Simulation summary

When Sr on the Y site in YB2C2 in I4/mcm (1 of 8 replaced) is calculated with WC, the electronic density of states near the Fermi level (within about 0.4 eV) is 0.166 states/eV per atom.
When a neutral Si vacancy in Hf3SiC in Cmcm (30-atom cell) is calculated with DFT-r2SCAN, the electronic density of states near the Fermi level (within about 0.4 eV) is 0.535 states/eV per atom.
When ScRh2NiB in P4/mmm is calculated with SG4, the electronic density of states near the Fermi level (within about 0.4 eV) is 0.183 states/eV per atom.
We ran DFT-r2SCAN on Cr on the Mn site in L21 MnRh2Al (1 of 8 replaced) and found that its electronic density of states near the Fermi level (within about 0.4 eV) is 0.458 states/eV per atom, its spin polarisation near the Fermi level is 59.02 %, its total magnetic moment per cell is 32.89 μB and its highest spin magnetic moment among all atomic sites is 3.873 μB.
We ran r2SCAN+rVV10+SOC on Hf2TaAu in P4/mmm and found that its electronic density of states near the Fermi level (within about 0.4 eV) is 0.824 states/eV per atom.
When WCrB2 (110) in I4_1md (4.3 Å thick film) is calculated with DFT-HSE06, the electronic density of states near the Fermi level (within about 0.4 eV) is 0.343 states/eV per atom.
When Sr3Ag3Zn8 in C2/m is calculated with DFT-r2SCAN, the electronic density of states near the Fermi level (within about 0.4 eV) is 0.439 states/eV per atom.
When a neutral Nb-on-Cr antisite (site 2 of 2) in NbMoCr2N2 in P4mm (24-atom simulation cell) is calculated with DFT-r2SCAN, the electronic density of states near the Fermi level (within about 0.4 eV) is 0.408 states/eV per atom.
We ran MGGAC on a neutral C interstitial defect in Zr5N5O2 in C2/m (36-atom simulation cell) and found that its electronic density of states near the Fermi level (within about 0.4 eV) is 0.087 states/eV per atom.
We ran DFT-r2SCAN on ZrPt5Sb in P4/mmm and found that its electronic density of states near the Fermi level (within about 0.4 eV) is 0.412 states/eV per atom.
When La3ScPd12 in P4/mmm is calculated with DFT-r2SCAN, the electronic density of states near the Fermi level (within about 0.4 eV) is 0.347 states/eV per atom.
We ran DFT-PBEsol on Fe14CoSi in Cmmm and found that its electronic density of states near the Fermi level (within about 0.4 eV) is 0.943 states/eV per atom, its spin polarisation near the Fermi level is 9.58 % and its highest spin magnetic moment among all atomic sites is 2.307 μB.
When Mn on the Sc site in UScS3 in Cmcm (1 of 6 replaced) is calculated with DFT (LDA), the electronic density of states near the Fermi level (within about 0.4 eV) is 1.444 states/eV per atom, the spin polarisation near the Fermi level is 75.43 %, the total magnetic moment per cell is 18.19 μB and the highest spin magnetic moment among all atomic sites is 3.565 μB.
When Nb5Te4 in I4/m is calculated with optPBE-vdW, the electronic density of states near the Fermi level (within about 0.4 eV) is 0.659 states/eV per atom.
When Bi on the Sc site in rock-salt ScS in Fm-3m (1 of 27 replaced) is calculated with r2SCAN+D3(BJ)-ATM, the electronic density of states near the Fermi level (within about 0.4 eV) is 0.431 states/eV per atom.
When Ga on the Sc site (next to 3 Se and 3 Te) in Sc3Te2Se2 in P-1 (1 of 12 replaced) is calculated with DFT-r2SCAN, the electronic density of states near the Fermi level (within about 0.4 eV) is 0.296 states/eV per atom.
We ran DFT-r2SCAN on a neutral Sn vacancy (site 2 of 4) in AuCu3Sn4 in P-3m1 (48-atom cell) and found that its electronic density of states near the Fermi level (within about 0.4 eV) is 0.331 states/eV per atom.
When a neutral missing Hf atom in V2HfTa2C5 in R3m (40-atom simulation cell) is calculated with r2SCAN-L, the electronic density of states near the Fermi level (within about 0.4 eV) is 0.340 states/eV per atom.
We ran r2SCAN+SOC on a neutral Y vacancy (next to 4 Zn) in Y4AgZn in P4/mmm (24-atom cell) and found that its electronic density of states near the Fermi level (within about 0.4 eV) is 1.066 states/eV per atom.
We ran DFT-r2SCAN on a two-dimensional (2D) nanosheet of Zr2NbSe6 (remark: doubtful) and found that its electronic density of states near the Fermi level (within about 0.4 eV) is 0.433 states/eV per atom.
We ran DFT-PBEsol on a neutral missing Ga atom (site 5 of 6) in Ga6N5As in Cm (24-atom simulation cell) (remark: doubtful: a label or description may not fit the structure that was computed) and found that its electronic density of states near the Fermi level (within about 0.4 eV) is 0.146 states/eV per atom.
When RhNiCu2Al4 in C2 is calculated with DFT-HSE06, the electronic density of states near the Fermi level (within about 0.4 eV) is 0.249 states/eV per atom.
When Cd on the Ti site in TiAl2 in C2/m (1 of 18 replaced) is calculated with DFT-PBEsol (remark: doubtful: it relaxed to a cell whose proportions differ from the given one's by over 8%), the electronic density of states near the Fermi level (within about 0.4 eV) is 0.488 states/eV per atom.
We ran DFT-PBEsol on a neutral missing Cu atom (6-fold site) in LaCu7O12 in Im-3 (40-atom simulation cell) and found that its electronic density of states near the Fermi level (within about 0.4 eV) is 0.553 states/eV per atom.
When B substituting for N in TaMoN in P4/nmm (1 in 8) is calculated with v2-sregTM, the electronic density of states near the Fermi level (within about 0.4 eV) is 0.292 states/eV per atom.
We ran DFT-r2SCAN on Zn on the Ga site (next to 1 Ga and 3 Pt) in Y3PtGa3 in P-1 (1 of 12 replaced) and found that its electronic density of states near the Fermi level (within about 0.4 eV) is 0.604 states/eV per atom.
We ran DFT-r2SCAN on Au on the Cu site in Ca3Pt3Cu in Cmcm (1 of 6 replaced) and found that its electronic density of states near the Fermi level (within about 0.4 eV) is 0.383 states/eV per atom.
We ran DFT-r2SCAN on ScRu2CP in Cmcm and found that its electronic density of states near the Fermi level (within about 0.4 eV) is 0.381 states/eV per atom.
We ran DFT-r2SCAN on SrLa2InN in P4/mmm and found that its electronic density of states near the Fermi level (within about 0.4 eV) is 0.496 states/eV per atom.
We ran r2SCAN+SOC on Ti2TaB6 in P6/mmm and found that its electronic density of states near the Fermi level (within about 0.4 eV) is 0.215 states/eV per atom.
When Ge on the Pd site (site 1 of 2) in D022 NbPd3 (3.7% Ge doping) is calculated with DFT-PBEsol, the electronic density of states near the Fermi level (within about 0.4 eV) is 0.495 states/eV per atom.
When Ag on the Cu site in Ca4Cu in P-1 (1 of 6 replaced) is calculated with rMS-RPBEl, the electronic density of states near the Fermi level (within about 0.4 eV) is 0.916 states/eV per atom.